transition-state theory on r²SCAN+rVV10 gives Mo(CO)6 adsorbed on a full inhibitor layer of N,N-dimethylaniline (bound by PhNMe2 → C8H10N* + ½ H2; 2.2 per nm²) on bare TiN(100) (1.78 nm² cell) (remark: not checked against measurements; with estimated vibrations) an Ea(molecular desorption, 250 °C) in the Arrhenius rate law of 0.40 eV, a log10(ν_des / s⁻¹) for desorption of the intact molecule at 250 °C of 16.4, a common logarithm of k_des in s⁻¹ for the molecularly adsorbed species leaving intact at 150 °C of 11.7 and a common logarithm of k_des in s⁻¹ for the molecularly adsorbed species leaving intact at 250 °C of 12.6.
transition-state theory on ωB97M-V//r²SCAN+rVV10 gives trimethylgallium adsorbed on a full inhibitor layer of aniline (bound by aniline + OH* → C6H6N* + H2O; 4.2 per nm²) on amorphous HfO2 with 6.7×10¹⁴ OH/cm² (1.19 nm² cell) (remark: not checked against measurements; one patch of a glass that a learned potential made; with estimated vibrations) an Ea(molecular desorption, 250 °C) in the Arrhenius rate law of 0.52 eV, a common logarithm of k_des in s⁻¹ for the molecularly adsorbed species leaving intact at 150 °C of 9.9, a common logarithm of k_des in s⁻¹ for the molecularly adsorbed species leaving intact at 250 °C of 11.1 and a common logarithm of k_des in s⁻¹ for the molecularly adsorbed species leaving intact at 350 °C of 11.9.
transition-state theory on optB88-vdW//r²SCAN+rVV10 gives tricarbonyl(trimethylenemethane)ruthenium adsorbed on a full inhibitor layer of acetone (bound by acetone → C3H5O* + ½ H2; 4.4 per nm²), less one molecule per cell, on pristine Ru(0001) (1.57 nm² cell) (remark: not checked against measurements; it binds more strongly between the inhibitors; with estimated vibrations) an Ea(molecular desorption, 250 °C) in the Arrhenius rate law of 0.84 eV, a common logarithm of k_des in s⁻¹ for the molecularly adsorbed species leaving intact at 150 °C of 7.5, a common logarithm of k_des in s⁻¹ for the molecularly adsorbed species leaving intact at 250 °C of 9.5 and a common logarithm of k_des in s⁻¹ for the molecularly adsorbed species leaving intact at 350 °C of 10.7.
transition-state theory on optB88-vdW//r²SCAN+rVV10 gives tetrakis(ethylmethylamido)hafnium adsorbed on amorphous SiO2 with 4.1 Si-CH3 per nm² (1.45 nm² cell) (remark: not checked against measurements; one patch of a glass that a learned potential made; the slab may have a lower form) an Ea(molecular desorption, 250 °C) in the Arrhenius rate law of 1.11 eV, a common logarithm of k_des in s⁻¹ for the molecularly adsorbed species leaving intact at 150 °C of 6.0, a common logarithm of k_des in s⁻¹ for the molecularly adsorbed species leaving intact at 250 °C of 8.5, a common logarithm of k_des in s⁻¹ for the molecularly adsorbed species leaving intact at 350 °C of 10.2 and a common logarithm of k_des in s⁻¹ for the molecularly adsorbed species leaving intact at 450 °C of 11.4.
transition-state theory on rev-vdW-DF2//r²SCAN+rVV10 gives tetrakis(dimethylamido)zirconium adsorbed on a full inhibitor layer of aniline (bound by aniline → C6H6N* + ½ H2; 2.7 per nm²) on bare W(110) (1.48 nm² cell) (remark: not checked against measurements; with estimated vibrations) an Ea(molecular desorption, 250 °C) in the Arrhenius rate law of 0.74 eV, a common logarithm of k_des in s⁻¹ for the molecularly adsorbed species leaving intact at 150 °C of 10.2, a common logarithm of k_des in s⁻¹ for the molecularly adsorbed species leaving intact at 250 °C of 11.9 and a common logarithm of k_des in s⁻¹ for the molecularly adsorbed species leaving intact at 350 °C of 13.0.